Computed values

With PBEsol ΔSCF on r²SCAN+rVV10 geometries, we obtain for a surface Ti atom (bonded to 3 N, and to F of the adsorbate; 0.7 Å above the adsorbate-free surface's top heavy atom) beside reacted NF3 (split into F2HN (with H from the slab, with no bond to the surface) and F (on Ti)) on TiN(111) with a complete NH monolayer at the would-be N positions (coverage = 1.08/nm2) (remark: its lab check passed, but had no case like this; an idealized termination; other products may be lower) a Ti 2p3/2 core-level shift with respect to the substrate line of 0.79 eV. With PBEsol + Kubo-Greenwood, we obtain for randomly placed Sb atoms on Mo sites in Mo in Im-3m (12.0 per 100 lattice sites, atoms at rest, averaged over directions) an electrical resistivity in the T → 0 limit of 99.8 uOhm cm and a ρ_res/c (c = defect concentration) of 8.3 μΩ cm per % of sites. Calculations on a Cl atom (in Cl2Ti; bonded to Ti, and to W of the surface; one of 2 alike) of the adsorbed product of the step TiCl3* → TiCl2* + Cl* (earlier: TiCl4 dissociates at its bond to Cl) on bare W(110) (coverage 0.88 per nm²) with r²SCAN on r²SCAN+rVV10 geometries (remark: the product may have lower forms) yield a Bader charge on Cl in the ground state of -0.67 e, a Bader charge on Cl in the core-hole state, including the charge of the hole of -0.07 e and an adsorbate's uptake of Bader electrons in response to core ionisation (overstates the charge transfer) of 0.65. Calculations on an In atom (neighbours O at 2.08, 2.16, 2.21, 2.25, 2.25 and 2.35 Å; nearest metal Ga at 3.09 Å; 4.0 Å from the defect) at an O vacancy with one H 2.1 Å away (charge 0; as H on metal; the missing O was bonded to 2 In and 1 Zn; the metals nearest to the vacant site are In at 2.1 Å, In at 2.1 Å, Zn at 2.4 Å, Zn at 3.6 Å and Zn at 3.6 Å) in a-InGaZnO4 at a low density of 5.53 g/cm³ with LAK on r²SCAN geometries (remark: not checked against measurements; a learned potential made the glass; the structure isn't a minimum in HSE06; it may ionize in a larger cell; the isotropic part lacks core polarization; this form is never the stable one in HSE06) yield an isotropic part of the ¹¹⁵In hyperfine tensor of 52.7 MHz, a ¹¹⁵In HFCC (smallest-magnitude principal component) of 52.5 MHz, a principal ¹¹⁵In hyperfine coupling constant of intermediate magnitude of 52.7 MHz and a principal ¹¹⁵In hyperfine coupling constant of greatest magnitude of 53.0 MHz. Calculations on an O atom (bonded to 1 H at 0.98 Å and 2 Al at 1.85 to 1.89 Å; bonded to the added H; 5.1 Å into the amorphous Al2O3 from the interface at the N face (000-1) of GaN) at interstitial H (charge +1; 5.3 Å into the amorphous Al2O3 from the interface at the N face (000-1) of GaN) in a stack of Al2O3 on (0001) GaN with HSE06 ΔSCF (remark: atoms' shifts narrowly missed their lab check; one small model of the interface; the glass has partly ordered; includes a wider rearrangement of the stack) yield an O 1s core-electron binding energy shift (ΔCEBE), zeroed at the interior average of the amorphous Al2O3 film without the defect of 1.53 eV. With r²SCAN+rVV10 on rev-vdW-DF2 geometries, we obtain for an ordered monolayer of the alkene C14H25F3 (Ge-H* + R-CH=CH2 → Ge-CH2CH2R*, R = 12,12,12-trifluorododecyl) on H-passivated Ge(100)-2×1 surface with H–Ge–Ge–H dimers (Γ = 3.13 molecules nm⁻², 2/cell) (remark: not checked against measurements) a per-molecule reaction energy ΔEr (from the uncoated surface and gaseous reactant, ΔEr < 0 favorable) of -2.33 eV. With DFT-r2SCAN, we obtain for an O atom (bonded to 3 Ga at 1.88 to 2.05 Å) in amorphous In-Ga-Zn oxide (In:Ga:Zn = 3:2:1) (defect-free, quenched sample 3) (remark: such values missed their lab check; a learned potential made the glass) a ¹⁷O quadrupole coupling C_Q (eQV_zz/h) of 4.84 MHz and a quadrupole asymmetry parameter η of 0.57. With r²SCAN+rVV10, we obtain for HCl/anatase-TiO2(001) (coverage 0.8 nm⁻², clean starting surface) (surface unit cell of 1.28 nm²) (remark: a rebuilt layer, which a real surface needn't reach; the starting surface has a lower form) an average Bader charge, before surface modification, on surface Ti atoms that receive 1 added Cl of 2.29 e, a mean net atomic charge (Bader) after modification, surface Ti with 1 added Cl neighbours of 2.26 e, an initial mean bond distance to back-bonded O neighbors, intact bonds, for surface Ti that takes up 1 added Cl of 1.884 Å and a mean d(Ti–O) of intact back bonds, post-modification, surface Ti with 1 added Cl of 1.906 Å. With G0W0@r²SCAN + r²SCAN+rVV10 relaxation energies, we obtain for a substitutional molybdenum impurity at the germanium site in triclinic Ge4 S3 Se1 in P-1, triclinic (chemically ordered alloy, 2i site, 3 S neighbors, mean bond length 2.44 Å) (remark: a charge may not be stable; less sure for a partly filled d or f shell; not converged with the cell's size; not checked against measurements) a (−/2−) level relative to the valence band maximum of 1.32 eV. Calculations on AlH2Cl adsorbate on D0₂₃-type ZrAl3(110), Al termination with rev-vdW-DF2 yield a ΔE_ZPE upon adsorption of 0.06 eV, a net charge of the adsorbed species by Bader analysis of -1.19 e, an adsorbate-induced work function change, one adsorbate per 1.47 nm² of 0.41 eV and a highest unscaled harmonic adsorbate frequency ω_max of 1313 cm-1. Calculations on a bilayer of GaSe-type GaInS2 (S-Ga-In-S from the bottom) midway between AbbA BaaB and AbbA CbbC stacking (sites lettered from the bottom, anions in capitals) with HSE06-D3(BJ) on r²SCAN+rVV10 geometries (remark: not checked against measurements) yield an electrostatic potential of the top vacuum region relative to the bottom one of -828.9 mV. Calculations on a substitutional tungsten impurity at the carbon site in 4H-silicon carbide in P63mc, hexagonal (4H crystal, +2 charged defect, W relaxes away from the C h-site, interstitial-like with an adjacent vacancy) with DFT-PBEsol (remark: from a small supercell, whose images affect the defect strongly) yield a W–C distance for the 2 nearest C atoms among the neighbors of W and of its initial site of 2.22 Å, a k_stretch(W–C) for the 2 nearest C neighbouring W or its starting site of 10.2 eV/Å², a shortest W–Si distance among the neighbors of W and of its initial site of 2.23 Å, a W–Si stretching force constant for the nearest Si among the neighbors of W and of its initial site of 20.2 eV/Å², a W–Si distance for the 2nd to 3rd nearest Si atoms among the neighbors of W and of its initial site of 2.33 Å and a spring constant for stretching between tungsten and each of the 2nd through 3rd closest silicon atoms adjacent to it or to its initial position of 13.3 eV/Å². Calculations on the reaction As-As + HCl → As-Cl + H-As of one molecule with one As-As bond in amorphous As2Se3 (at one 2.55 Å bond picked for a low transition state, with the attacked As bonded to 2 Se and 1 As, and the leaving As to 1 Se and 2 As at angles of 85° and 101° to the bond) with r²SCAN on r²SCAN+rVV10 geometries (remark: barely checked against measurements; a learned potential made the glass; probably about 0.2 eV too low, to judge by coupled cluster on molecules; the highest of 2 saddles; a higher saddle may lie on the way) yield an energy of the transition state with respect to the separated reactants (free molecule and glass) of 0.83 eV and an ETS − E(lowest state of the molecule beside the bond) of 1.00 eV. With PBEsol ΔSCF on r²SCAN geometries, we obtain for a substitutional cadmium impurity at the gallium site neighboring a substitutional nitrogen impurity at the phosphorus site in zinc-blende gallium phosphide (charge -1, atom: Cd with 1 N at 2.31 Å and 3 P at 2.53 Å, part of the defect) (remark: such values missed their lab check, which had only other elements; one k-point can split like atoms by about 0.3 eV) a Cd 3d core-level shift with respect to Cd_Ga in the -1 charge state of 0.13 eV. With PBEsol ΔSCF on HSE06 geometries, we obtain for a Si atom (bonded to 1 H at 1.54 Å, 1 O at 1.70 Å and 2 Si at 2.31 to 2.35 Å; bonded to the added H; 0.7 Å into the Si from the interface) at interstitial H (charge -1; 0.9 Å into the Si from the interface) in a stack of Al2O3/Si(001) interface (remark: atoms' shifts narrowly missed their lab check; one small model of the interface; the frozen core made Si's shifts 12% too large in test molecules) a Si 2p binding energy minus its mean over interior atoms of the silicon without the defect of 0.76 eV, an initial-state contribution to the Si 2p core-level shift relative to the mean line position inside the defect-free Si of 0.35 eV and a Si 2p BE shift due to core-hole screening, relative to the mean line inside the Si in the absence of the defect of 0.41 eV. Calculations on the elementary step CH3OH* → CH2OH* + H* on CH2CHCH2-covered Ir(111) with 2.9 preadsorbed CH2CHCH2 per nm² (1.03 nm² surface supercell) with harmonic transition-state theory on r²SCAN+rVV10//rev-vdW-DF2 (remark: the same calculation in rev-vdW-DF2 missed its lab check on clean surfaces' barriers) yield a log₁₀ of the forward rate constant kf (s⁻¹) at 200 °C of 5.0, a log₁₀ of the forward rate constant kf (s⁻¹) at 300 °C of 6.2, a log₁₀ of the forward rate constant kf (s⁻¹) at 400 °C of 7.0, a 300 °C reverse rate constant per site at unit coverages, log10(k/s⁻¹) of 4.5 and a common logarithm of the reaction probability per surface collision from the gas phase at 300 °C, layer blocking not included of -4.4.